* Rb2NaZnF6 in Fm-3m: r²SCAN (remark: doubtful: the average over energy may be far from the value at the Fermi level itself, and can even change the other way) density of states within about 0.2 eV of the Fermi level 0.857 states/eV per atom
* rhombohedral BiFeO3 in R3c, (0001) biaxial strain, ε = -2%: SCAN+rVV10 largest spin moment on one atom 3.947 μB, energy relative to the unstrained cell 11.12 meV/atom, mean in-plane stress, positive in tension -6.992 GPa [observed: unstrained BiFeO3 (R3c): ordered moment 3.8 μB (for Fe, approximate)]
* Rb2LaBiSe4 in P2/m: r2SCAN+D3(BJ)-ATM hole mass (harmonic mean over directions) 0.667 m_e
* VAl3 in Pm-3m, at 12 GPa: MACE-MPA-0 (machine-learned potential) volume 14 Å³ per atom
* MnNbPt2 in P4/mmm: LDA (VWN) net magnetic moment 0.5 μB per atom
* WAl in Fd-3m: vdW-DF3-opt1 density of states within about 0.2 eV of the Fermi level 0.254 states/eV per atom, mean Fermi velocity 4.250 10⁵ m/s
* Sb2GaN2As in P3m1: GGA-PBEsol lowest optical phonon at the zone centre (negative if imaginary) 68.09 cm⁻¹
* zincblende MgSe: SOGGA11 (remark: doubtful: the cells may be in different spin or electronic states, so their differences needn't come from the stated change) calculated band gap 3.0 eV [observed: band gap 4.05 eV (zinc blende, 300 K)]
* In2Ga3P3Se3 in Pmm2: GGA-PBEsol formation energy -0.4 eV per atom
* CsRbMgSe2 in I-4m2: PET-OMAD-S (machine-learned potential) (remark: without LO-TO splitting) highest zone-center phonon frequency 202 cm⁻¹
* RuNiCu in P3m1: optB88-vdW volume 12 Å³ per atom
* Hg3ZnS3Se in P3m1: M06-SX calculated smallest direct gap 0.618 eV
* chalcopyrite ZnSiN2, (001) biaxial strain, ε = +1%: PBEsol on HSE06 bands + SOC (remark: doubtful: the result may have an error that comes from the set-up or the analysis) hole mobility at 300 K (mean over directions) 40.84 cm²/(V s), hole mobility at 300 K (in the strained plane, on average) 42.54 cm²/(V s), hole mobility at 300 K (normal to the strained plane) 37.43 cm²/(V s)
* TiPd2Cd in P4/mmm: HSE (remark: doubtful: it includes the strain energy of another functional's geometry) formation energy -0.6 eV per atom
* Ba2IrBiO6 in P-1: HSE net magnetic moment 0.2 μB per atom
* TaIr5 in Cmmm: HSE lowest optical phonon at the zone centre (negative if imaginary) 116.2 cm⁻¹